{"formula": "3C-SiC", "case": "B-H pair (B_C–H_i), 3C polytype, charge +1, spin 1/2, about C2v symmetry, nucleus: C with 4 Si at 1.87 to 1.89 Å, 3.12 Å from the atom with the most spin, mean of 4 alike", "xc": "r2SCAN on HSE06 geometries", "remark": "probably depends on the cell's size", "spin density integrated over the atom's Voronoi cell [electrons]": 0.023}
{"formula": "monoclinic HfO2", "sg": "P21/c", "case": "S on O's site next to Si on Hf's site, charge -1, spin 1/2, on the O site with 4 Hf at a mean 2.20 Å, about C1 symmetry, nucleus: Si with 3 O at 1.66 to 1.70 Å and 1 S at 2.26 Å, part of the defect and with the most spin", "xc": "HSE06", "remark": "this charge is never the stable one", "spin density integrated over the atom's Voronoi cell [electrons]": 0.398, "net s-electron spin within the atom's projector augmented-wave sphere [electrons]": 0.135, "p-orbital spin population in the atom's PAW sphere [electrons]": 0.111, "d-projected spin magnetization within the atom's PAW sphere [electrons]": 0.007}